[r²SCAN+rVV10] Ta3NbB4S2 [P3m1], no spin: volumetric mass density = 9.33 g/cm^3, cohesive energy per atom = 7.23 eV atom⁻¹, Fermi-level density of states = 0.11 per eV per atom
[r²SCAN+rVV10] Li3AgGe [P63mc, hexagonal]: volumetric mass density = 4.25 g/cm^3, energy relative to competing phases = 50 meV atom⁻¹, cohesive energy per atom = 2.68 eV atom⁻¹, Fermi-level density of states = 0.25 per eV per atom
[PBE] Ti3Rh [Pm-3n, cubic]: volumetric mass density = 6.46 g/cm^3, energy relative to competing phases = 51 meV atom⁻¹, cohesive energy per atom = 5.81 eV atom⁻¹, Fermi-level density of states = 1.64 per eV per atom
[PBE] ZrBe [Cmcm, orthorhombic]: volumetric mass density = 5.18 g/cm^3, energy relative to competing phases = 75 meV atom⁻¹, cohesive energy per atom = 5.03 eV atom⁻¹, Fermi-level density of states = 1.46 per eV per atom
[r2SCAN] MnAl2Te4 [I-4, tetragonal]: volumetric mass density = 4.56 g/cm^3, energy relative to competing phases = -12 meV atom⁻¹, cohesive energy per atom = 3.37 eV atom⁻¹
[r²SCAN+U] ZnVF6 [P-1, triclinic]: volumetric mass density = 3.88 g/cm^3, energy relative to competing phases = -23 meV atom⁻¹
[r2SCAN] AlTaO4 [P2/c, monoclinic]: volumetric mass density = 7.50 g/cm^3, energy relative to competing phases = 8 meV atom⁻¹, cohesive energy per atom = 7.02 eV atom⁻¹; vs measured: AlTaO4 (alumotantite, Pbcn): density = 7.47 g/cm³
[r²SCAN+U] Ca2BiCrO6 [Cmc21, orthorhombic]: volumetric mass density = 5.00 g/cm^3, energy relative to competing phases = -16 meV atom⁻¹